formula	system	method	remark	total Bader charge of the molecule [e]	molecular bond length [Å]	largest single-atom displacement of the glass network [Å]	glass-network distortion energy ΔE_dist [eV]
reduced-density amorphous SiO₂	one HCl molecule, transition-state structure in the ring of 8 Si and 8 O forming one cell's limiting constriction, whose centre lies 2.35 Å from the nearest atom of the undistorted network, shortest contact 1.83 Å from guest H to host O	r2SCAN+rVV10	the glass is a bond-switching model; the top is approximate, as no saddle converged	0.01	1.291	0.44	0.50